## (0001) face of beta-Si₃N₄ bearing 6.0 NH₂ and 6.0 NH species per square nanometre, surface N atom (bonded to 2 H and Si, and to Al of the adsorbate; donating an H bond to N; level with the adsorbate-free surface's top heavy atom; one of 2 alike) beside the adsorbed product of the step N-H* + AlEt3 → N-AlEt2* + C2H6, 0.67 nm⁻² coverage
r2SCAN on r2SCAN+rVV10 geometries results
remark: the product may have lower forms
net Bader charge of the nitrogen atom in the ground state: -1.66 e
Q_Bader of N (final state, incl. core-hole charge): -1.46 e
spread of the N 1s initial-state shifts across like atoms (highest minus lowest): 0.32 eV